First-principles data

formula	space group	case	functional	density of states N(E) averaged over approximately E_F ± 0.4 eV [states/eV per atom]
Ta5Ti3C8	C2/m	neutral C vacancy (site 2 of 3), 32-atom cell	HSE06	0.242
Ir2Pt	P-3m1, #164	silver incorporated on the platinum sublattice (Ag_Pt), site fraction 1/9	PBEsol	1.125